Calculated properties

1. SnGeTe4 (space group Cmc21), +1.5% biaxial strain in the (010) plane: rev-vdW-DF2 distance from Sn to its farthest first-shell neighbor 3.087 Å
2. SnMnLa2O6 (space group C2/m), -2% [100] uniaxial strain: GGA-PBEsol distance from Sn to its farthest first-shell neighbor 2.080 Å, mean strain normal to the load axis 0.607 %
3. SnHgSeTe (space group Pmm2), -2% uniaxial strain along [001]: r²SCAN distance from Sn to its farthest first-shell neighbor 3.306 Å, mean strain normal to the load axis 0.434 %
4. Au10SnBi (space group C2), +0.8% uniaxial strain along [100]: GGA-PBE distance from Sn to its farthest first-shell neighbor 3.047 Å, mean strain normal to the load axis -0.366 %
5. Sn2Ge3S2Te3 (space group Cm), -1.6% uniaxial strain along [010]: r²SCAN distance from Sn to its farthest first-shell neighbor 3.361 Å, mean strain normal to the load axis 0.683 %
6. ordered Sn0.3125Ge0.0625Si0.625 (space group P2), ε_biax = +2% in the (100) plane: r²SCAN distance from Sn to its farthest first-shell neighbor 2.743 Å, out-of-plane strain normal to (100) -1.659 %
7. calcium orthostannate (space group Pbam), -1.5% [001] uniaxial strain: GGA-PBE distance from Sn to its farthest first-shell neighbor 2.157 Å, mean strain normal to the load axis 0.396 %
8. ordered Sn0.5Ge0.5O2 (space group Cmmm), -3% [001] uniaxial strain: GGA-PBEsol distance from Sn to its farthest first-shell neighbor 2.092 Å, mean strain normal to the load axis 1.066 %
9. Sn2Si4C5Ge (space group Pm), +1.2% [100] uniaxial strain: r²SCAN distance from Sn to its farthest first-shell neighbor 2.426 Å, mean strain normal to the load axis -0.324 %
10. Sn5S2Se2Te (space group Imm2): GGA-PBEsol distance from Sn to its farthest first-shell neighbor 3.124 Å
11. SnMg2S4 (space group Pnma), -1.2% [010] uniaxial strain: GGA-PBE distance from Sn to its farthest first-shell neighbor 2.432 Å, mean strain normal to the load axis 0.305 %
12. Ag3Cu3Sn2 (space group Amm2): GGA-PBE distance from Sn to its farthest first-shell neighbor 3.298 Å
13. Sn2InCuO6 (space group Pmm2): GGA-PBEsol distance from Sn to its farthest first-shell neighbor 2.103 Å
14. SnHfO4 (space group Cmmm), +3% [100] uniaxial strain: GGA-PBE distance from Sn to its farthest first-shell neighbor 2.167 Å, mean strain normal to the load axis -0.380 %
15. La2PbSnS6 (space group P21/c), -1.2% uniaxial strain along [100]: GGA-PBEsol distance from Sn to its farthest first-shell neighbor 2.779 Å, mean strain normal to the load axis 0.413 %
16. Sn2ZrHfSe8 (space group C2), ε_biax = -3% in the (010) plane: GGA-PBEsol distance from Sn to its farthest first-shell neighbor 2.556 Å, out-of-plane strain normal to (010) 3.115 %
17. Sn4CuAg11 (space group Amm2), ε_biax = +2.4% in the (001) plane: GGA-PBE distance from Sn to its farthest first-shell neighbor 3.122 Å, out-of-plane strain normal to (001) -3.038 %
18. Sn2Zn3Pt3 (space group Pmm2), +2% [100] uniaxial strain: r²SCAN distance from Sn to its farthest first-shell neighbor 3.009 Å, mean strain normal to the load axis -0.825 %
19. SnMg4GeSi2N8 (space group P1), +2.25% [100] uniaxial strain: GGA-PBE distance from Sn to its farthest first-shell neighbor 2.089 Å, mean strain normal to the load axis -0.474 %
20. Sn2Ge3SiN8 (space group Pm), ε_biax = -1% in the (001) plane: GGA-PBE distance from Sn to its farthest first-shell neighbor 2.109 Å, out-of-plane strain normal to (001) 0.651 %
21. ordered Sn0.125Ge0.75Si0.125 (space group Cm), ε_biax = +3% in the (001) plane: GGA-PBEsol distance from Sn to its farthest first-shell neighbor 2.647 Å, out-of-plane strain normal to (001) -2.085 %
22. PtSnS4 (space group P2/m), ε_biax = -1.5% in the (001) plane: PBE+D3(BJ) distance from Sn to its farthest first-shell neighbor 2.570 Å, out-of-plane strain normal to (001) 0.669 %
23. SnGaInO5 (space group P2/m), ε_biax = -3% in the (001) plane: GGA-PBE distance from Sn to its farthest first-shell neighbor 2.169 Å, out-of-plane strain normal to (001) 3.082 %
24. Sn2Cd2SeTe3 (space group Pmm2): rev-vdW-DF2 distance from Sn to its farthest first-shell neighbor 3.218 Å
25. Sn4Cu3Au (space group C2/m), ε_biax = -2.25% in the (001) plane: GGA-PBEsol distance from Sn to its farthest first-shell neighbor 2.815 Å
26. SnPbBr2I2 (space group Pm), ε_biax = +1.6% in the (001) plane: rev-vdW-DF2 distance from Sn to its farthest first-shell neighbor 3.262 Å, out-of-plane strain normal to (001) -1.784 %
27. η-Sn4Au (space group Ccce), ε_biax = +0.75% in the (010) plane: r²SCAN distance from Sn to its farthest first-shell neighbor 3.073 Å, out-of-plane strain normal to (010) -0.896 %
28. stannous oxide, ultrathin sheet, biaxial strain ε∥ = -0.8%: GGA-PBEsol (remark: doubtful) distance from Sn to its farthest first-shell neighbor 2.164 Å
29. ordered Sn0.7Si0.3 (space group Imm2), ε_biax = +2% in the (001) plane: GGA-PBEsol distance from Sn to its farthest first-shell neighbor 3.145 Å, out-of-plane strain normal to (001) -2.330 %
30. SnGeSi2O8 (space group Cmmm), +0.8% biaxial strain in the (001) plane: GGA-PBE distance from Sn to its farthest first-shell neighbor 2.086 Å, out-of-plane strain normal to (001) -0.471 %
31. Sn2CuPdAg4 (space group Pm), ε_biax = +1.5% in the (001) plane: GGA-PBEsol distance from Sn to its farthest first-shell neighbor 3.032 Å, out-of-plane strain normal to (001) -1.597 %
32. Sn2Ge2SeSTe2 (space group Pm), -3% biaxial strain in the (001) plane: rev-vdW-DF2 distance from Sn to its farthest first-shell neighbor 2.927 Å, out-of-plane strain normal to (001) 1.300 %